{"compound": "Sc in place of one Ta atom 4.0 Å below the Al-terminated Al3Ta(110) surface", "method": "rev-vdW-DF2", "vertical offset of Sc above the highest atoms of the clean substrate [Å]": -3.93, "off-site displacement of Sc [Å]": 0.04, "Sc–Al nearest-neighbour distance [Å]": 2.74, "Bader charge on Sc [e]": 1.07, "largest shift in a host atom's position [Å]": 0.12}
{"compound": "SiO₂(101) (α-cristobalite, 4.9 single silanols/nm²)", "system": "band of the O-H stretch of weakly hydrogen-bonded OH bonded to Si (the lower in wavenumber of 2 such; one mode per cell) at the reacting site before the step O-H* + GaMe3 → O-GaMe2* + CH4, cell covering 1.6 square nanometres", "method": "DFT-PBEsol", "mean bond distance of the stretching bonds [Å]": 0.984}